Computed values

Task: estimate the r2SCAN+rVV10 result for one Ca atom on a free-standing 1H-WS2 sheet with an O impurity on one S site of the upper surface (relaxed adsorption configuration, approached from below) (remark: this method missed its lab check).
Answer: out-of-plane position relative to the sheet center plane -3.63 Å

Q: What does r2SCAN+rVV10 give for the system of one H atom and an unsupported 1H-WSe2 monolayer with one vacant Se site in its upper face (translocation transition state) (remark: the highest hop lies on one face, not in the crossing)?
A: The out-of-plane height above the sheet mid-plane is -2.76 Å, the AIM atomic charge q(H) is 0.01 e, the magnetic moment of H inside the projector-augmented-wave sphere is 0.00 μ_B, the minimum guest-to-sheet hydrogen–selenium distance r_min is 1.48 Å, the maximum atomic displacement in the sheet is 0.23 Å and the strain energy of the sheet is 0.54 eV.

Task: estimate the r2SCAN+rVV10 result for Pd single atom + V_S(top) in free-standing GaS monolayer (at the lowest-energy site).
Answer: out-of-plane position relative to the sheet center plane 0.60 Å, Bader partial charge of palladium -0.93 e, Hirshfeld magnetic moment of Pd 0.00 μ_B, total magnetisation 0.0 μ_B and nearest-neighbor Pd–Ga distance 2.33 Å

Task: estimate the r2SCAN+rVV10 result for one Y atom on free-standing monolayer h-BN with a Stone-Wales defect (at the transition state for passing through) (remark: the atom heals the defect).
Answer: out-of-plane position relative to the sheet center plane -2.30 Å, Bader partial charge of yttrium 0.41 e, Hirshfeld magnetic moment of Y 0.65 μ_B, total magnetisation 1 μ_B, nearest-neighbor Y–N distance 2.69 Å and nearest-neighbor Y–B distance 2.72 Å

Task: estimate the r2SCAN+rVV10 result for one Cd atom on free-standing monolayer 1H-WSe2 with a vacancy of one W and three of its Se neighbours (cut from the upper face) (at the transition state for passing through).
Answer: out-of-plane position relative to the sheet center plane -0.38 Å, Bader partial charge of cadmium 0.50 e, Hirshfeld magnetic moment of Cd 0.00 μ_B, total magnetisation 0.0 μ_B, nearest-neighbor Cd–Se distance 2.53 Å and nearest-neighbor Cd–W distance 3.03 Å

Q: What does r2SCAN+rVV10 give for one He atom on free-standing monolayer h-BN with a 16-atom hole (four rings, fused as in pyrene) whose 10 rim atoms each carry one H (upper-side physisorbed state, the relaxed defect's two faces being inequivalent and one denoted upper)?
A: The out-of-plane height above the sheet mid-plane is 0.36 Å, the lateral distance d_lat to the centre of the defect is 1.05 Å, the AIM atomic charge q(He) is 0.00 e, the minimum guest-to-sheet helium–hydrogen distance r_min is 2.70 Å, the maximum atomic displacement in the sheet is 0.07 Å and the total magnetization is 0.00 μ_B.